DFT results

Compound, Symmetry, System, Functional, Result
Ru2CoNiAl4, R-3m, -, PW91, mean density of states in a window of roughly ±0.4 eV centred on E_F 0.237 states/eV per atom
hexagonal Co2Li, P63/mmc, "nickel-for-cobalt substitution (Ni_Co) (site 1 of 2), 12.5% Ni-doped", DFT (PBEsol), length of lattice vector a 4.637 Å; length of lattice vector c 7.650 Å; average of the 6 shortest interatomic distances from the doping site 2.368 Å; change in average atomic volume -0.035 %
orthorhombic Sn2SSe, Pmn21, "(100) surface plane, 8.2 Å thick film", HSE06@PBE, calculated energy band gap 1.54 eV
Cd2Sb2Te5, P-3m1, -, PBE+D3(BJ), length of lattice vector a 4.293 Å; length of lattice vector c 16.68 Å